DFT results

Compound	Space group	Functional	Remark	Result	expt.
MgHfN$_2$	R-3m	r2SCAN	-	mean atomic volume 11.2 A^3/atom	-
MnTaO$_4$	P-1	r2SCAN+U	-	ρ$_{calc}$ 7.51 g/cm^3; energy relative to the most stable decomposition products -4 meV/atom	-
AgBiOSe	P4/nmm	r2SCAN	-	mean atomic volume 19.1 A^3/atom	-
pirquitasite (AZTS)	I-4	HSE06	-	calculated minimum direct band gap 1.69 eV; ρ$_{calc}$ 4.71 g/cm^3; energy relative to the most stable decomposition products -18 meV/atom	density = 4.822 g/cm³ (pirquitasite, calculated from X-ray cell, X-ray diffraction)
Zr5CuIn3	P63/mcm	PBEsol	-	magnetic moment per atom 0.00 μB per atom	-
(201)-oriented Ag$_2$CdGeTe$_2$Se$_2$ surface	C2	r2SCAN+rVV10	-	surface energy σ 0.42 J m-2	-
Tl5Sb10As3S22	P1	at 0 K, r2SCAN+rVV10	-	largest component of the clamped Pockels tensor 4.81 pm/V; highest clamped EO figure of merit n³r 119.8 pm/V; clamped n³r/ε in the optimal direction (ε parallel to the applied field) 3.15 pm/V	-
Al$_2$GeS	I-42d	HSE06	-	calculated minimum direct band gap 2.13 eV	-
strontium tin oxide (SrSnO$_3$)	R-3	r2SCAN	-	ρ$_{calc}$ 5.74 g/cm^3; energy relative to the most stable decomposition products 64 meV/atom; cohesion energy 5.13 eV per atom	SrSnO3 (perovskite, Pnma): density = 6.434 g/cm³ (from unit-cell volume)
(107)-oriented CuBeGaSe$_3$ surface	I-42d	r2SCAN	may be polar	surface energy σ 0.55 J m-2	-
GeSiO$_4$	I-4	HSE06	-	calculated electronic band gap 6.80 eV	-
Mg$_3$TeSe$_2$	Cc	Boltzmann equation in r2SCAN+rVV10	-	proportion of κ$_{lat}$ due to interband phonon tunnelling at 300 K (r2SCAN with vdW interactions) 1.19 %; ratio of κ$_L$ in the most conductive direction to that in the least conductive at 300 K (Boltzmann transport, r²SCAN) 1.17; r2SCAN BTE phonon thermal conductivity κ$_{ph}$ in the direction of poorest heat conduction at 300 K 8.75 W/m-K; average frequency-normalised phonon broadening at 300 K from r2SCAN including dispersion interactions 0.7 %; r2SCAN BTE lattice thermal conductivity at 300 K, averaged over x, y and z 9.67 W/m-K	-